Task: estimate the r2SCAN+rVV10 result for Hf4InC2Sb (P-6m2).
Answer: near-Fermi-level density of states (DOS, window half-width ≈ 0.2 eV) 0.322 states/eV per atom